DFT results

Formula & Symmetry & System & Method & Remark & Result \\
\hline
calcium silver indium selenide (Ca$_2$AgInSe$_4$) & I$\bar{4}$2m & - & HSE06 & - & formation energy -1.23 eV/atom \\
NbRh8 & I4/mmm & (001) surface, 5.7 Å film & MACE-MPA-0 (machine-learned potential) & - & surface energy 2.40 J/m2 \\
hafnium germanide (Hf$_3$Ge$_2$) & P4/mbm & Co incorporated on the Hf sublattice (4-fold site), 1 of 18 replaced & HSE03 & - & density of states within about 0.4 eV of the Fermi level 0.463 states/eV per atom; spin polarisation near the Fermi level -0.05 %; net spin moment of the cell 1.862 μB; largest spin moment on one atom 2.082 μB \\
zirconium titanium nitride (ZrTiN) & Pmn2$_1$ & (100) face, 7.9 Å thin film & r2SCAN & - & work function 3.03 eV \\
Sn2Si5 & P1 & B substituting for Si (site 10 of 10), 1 in 20 & LDA & - & density of states within about 0.4 eV of the Fermi level 0.110 states/eV per atom \\
InAg6Al & P4/mmm & - & r2SCAN & - & density of states within about 0.4 eV of the Fermi level 0.276 states/eV per atom \\
H-phase AlTi$_2$C & - & Pb incorporated on the Al sublattice, 25% Pb-doped & r2SCAN & - & density of states within about 0.4 eV of the Fermi level 0.374 states/eV per atom \\
hafnium zirconium titanium nitride (HfZr$_2$TiN$_4$) & I$\bar{4}$m2 & neutral N-site vacancy (next to 2 Hf, 1 Ti and 3 Zr), supercell size: 32 atoms, reference: pure elements & LDA & doubtful: it includes the strain energy of another functional's geometry & formation energy 4.51 eV \\